Within PW91, L12 Fe$_3$Pt(111) in Pm$\bar{3}$m (4.2 Å film) is found to have a magnetic moment of 2.3 μ_B/atom.

A neutral Mg vacancy (VMg) in a sheet of MgI$_2$ (magnesium iodide) (36-atom cell) was studied in DFT-LDA, where its computed maximum gap around the Fermi energy equals 3.451 eV and its computed energy gap between occupied and unoccupied states equals 0.000 eV.

Within DFT-LDA, the neutral H interstitial (H$_\text{i}$) in Ge2 Si3 Sn1 in P3m1 (under +1% of biaxial strain in the (0001) plane (on the ordered crystal's own axes), 24-atom cell) (remark: doubtful) is found to have a total spin magnetic moment of the cell of 0.006 μB and a maximum atom-resolved spin moment of 0.000 μB.

Mo1 N1 Ti1(110) in I4$_1$md (5.9 Å film) was studied in DFT-LDA, where its average DOS within approximately ±0.2 eV of the Fermi level equals 0.964 states/eV per atom.